thermal ALD of Ir on Ir(100) from Ir(acac)3, then O3, then H2, doses: 10 Pa for 2 s then 100 Pa for 10 s then 100 Pa for 10 s, with 5 s purges, acac: acetylacetonate by a mean-field microkinetic model on r²SCAN+rVV10//rev-vdW-DF2 (worse than guessing on published processes) (remark: this model missed its lab check; the model has no sink for the precursor's carbon, so any that stays limits growth; saturation is unsure, as dense layers rebuild the surface; self-limited growth; not yet steady) => net number of Ir atoms deposited per unit area per cycle at 100 °C 0.18 atoms/nm²